{"formula": "6H-Ba₃Cr₂WO₉", "sg": "P6₃/mmc, no. 194", "case": "(11-20) slab, terminated by 2 O over O", "xc": "r²SCAN+U", "shift of the outer O atoms toward the vacuum, relative to the slab midplane [Å]": -0.20}
{"formula": "Mg₀.₇₅Ni₀.₂₅PdF₆", "sg": "R-3, no. 148", "case": "random-alloy phase", "xc": "r²SCAN+U", "cell volume per atom [A^3/atom]": 11.9}